{"compound": "(101) surface of α-cristobalite SiO2 with 4.9 Q³ silanols/nm²", "system": "band of the antisymmetric Si-O stretch of O bonded to C and Si (mixed with the skeletal bend at Si bonded to C and three O; one mode per cell) at the reacting site after the step O-H* + SiPh(OMe)3 → O-SiPh(OMe)2* + MeOH, cell area 1.6 nm²", "method": "DFT-PBEsol", "remark": "such values missed their lab check in r2SCAN+rVV10; the product may have lower forms", "harmonic vibrational frequency [1/cm]": 781}
{"compound": "diamond cubic silicon", "system": "O_i, charge 0, C2 symmetry, local vibrational mode: the highest of 2, an asymmetric Si-O-Si stretch", "method": "PBEsol at r2SCAN's lattice", "ω_harm (64-site cell, 1 k-point) [1/cm]": 1068}
{"compound": "β-silicon nitride", "space_group": "P6_3/m", "system": "C_Si-Ge_Si associate, charge -2, C1 symmetry, local vibrational mode: the 2nd highest of 2 found about its light atoms, mostly of atoms other than the defect's C, in a phonon gap", "method": "RPBE at r2SCAN's lattice", "remark": "its lab check passed, but had no case like this; further local modes may be missing; may lie within the host's longitudinal optical band", "harmonic frequency [1/cm]": 756}
{"compound": "ordered Hf0.5Zr0.5O2", "space_group": "Pc", "system": "C_O-H_i associate, polar orthorhombic phase, Hf and Zr in alternate (001) planes, charge -3, at a 4-fold site of O, C1 symmetry, local vibrational mode: the 3rd highest of 4", "method": "DFT (r2SCAN)", "remark": "the structure may be metastable in r2SCAN", "harmonic frequency [1/cm]": 1069}
{"compound": "alpha-aluminum oxide", "space_group": "R-3c", "system": "C_Al-C_O associate, charge -1, C1 symmetry, local vibrational mode: the 2nd highest of 3", "method": "DFT (r2SCAN)", "remark": "its lab check passed, but had no case like this", "harmonic frequency [1/cm]": 952, "harmonic wavenumber for ¹²C → ¹³C isotopic substitution at both C sites of the defect [1/cm]": 928}
{"compound": "wurtzite aluminum nitride", "space_group": "P6_3mc", "system": "Al_i, charge +1, Cs symmetry, local vibrational mode: the only one, mostly of atoms other than the defect's Al", "method": "DFT (r2SCAN)", "remark": "may lie within the host's longitudinal optical band", "harmonic frequency [1/cm]": 913, "ω_harm (72-site cell) [1/cm]": 903}
{"compound": "monoclinic HfO2", "space_group": "P21/c", "system": "Sn on Hf's site next to interstitial N, charge +3, C1 symmetry, local vibrational mode: the highest of 2", "method": "DFT (r2SCAN)", "remark": "its lab check passed, but had no case like this; the structure may be metastable in r2SCAN", "harmonic frequency [1/cm]": 1036, "ω_harm (96-site cell, 1 k-point) [1/cm]": 1038, "harmonic vibrational frequency with the defect's ¹⁴N replaced by ¹⁵N [1/cm]": 1011}